Computed values

Q: What does r2SCAN meta-GGA give for Be₃CdMg₂Se₆ (No. 5)?
A: The E_f is -1.01 eV/atom.